DFT-r2SCAN run on Cl diffusion along the Σ19 (116)[1-10] symmetric tilt grain boundary in bcc Mo (remark: this method missed its lab check) finished: solute segregation energy from the preferred site in bulk molybdenum (negative for binding) = -3.20 eV